DFT results

- amorphous SiO2 surface with 4.1 OH groups per nm², loss peak (mostly the O-H stretch of hydrogen-bonded OH bonded to Si) in the infrared difference spectrum (after less before, reacting groups only, field normal to the surface, 20 cm-1 line width) of the step O-H* + SiH3(NiPr2) → O-SiH3* + HNiPr2, 1.5 nm² cell: r2SCAN+rVV10 (remark: such values missed their lab check in r2SCAN+rVV10; one small patch, and a learned potential made the glass; the product may have lower forms) harm. freq. 3516 cm-1